- argutite (germanium oxide), (100) surface, film 11.1 angstroms in thickness: r²SCAN specific surface energy 1.2 J/m²
- YIrPtSi2(100) slab in P4/nmm, #129, film 4.1 angstroms in thickness: GGA-PBEsol specific surface energy 1.9 J/m²
- CdZnS2(100) slab in P-4m2, #115, film 9.8 angstroms in thickness: r²SCAN specific surface energy 0.5 J/m²
- NiCu(001) slab in C2/m, #12, film 3.8 angstroms in thickness: LDA (remark: doubtful: it includes the strain energy of another functional's geometry) specific surface energy 2.6 J/m²
- PdAgSn4(101) slab in P4/mmm, #123, film 15.1 angstroms in thickness: HISS (remark: doubtful: it includes the strain energy of another functional's geometry) specific surface energy 0.5 J/m²
- FeCoHfSi2(100) slab in I-4m2, #119, film 5.6 angstroms in thickness: r²SCAN specific surface energy 2.9 J/m²
- In4AlP3Sb2(100) slab in I-4m2, #119, film 6.4 angstroms in thickness: BEEF-vdW (remark: doubtful: it includes the strain energy of another functional's geometry) specific surface energy 0.6 J/m²
- MgSc2Hf in P4/mmm, (110) surface, 11.3 Å film: r²SCAN specific surface energy 1.3 J/m²
- AgInBi(001) slab in Immm, #71, film 17.6 angstroms in thickness: GGA-PBEsol specific surface energy 0.7 J/m²
- CuSn2(110) slab in Fm-3m, #225, film 11.3 angstroms in thickness: GGA-PBEsol specific surface energy 0.6 J/m²
- Ba2YS3 in P-3m1, (10-10) surface, 14.4 Å film: GGA-PBEsol specific surface energy 0.8 J/m²
- Li2Cu2TiS4 in I-42m, (001) surface, 5.6 Å film: MACE-MPA-0 (machine-learned potential) specific surface energy 0.4 J/m²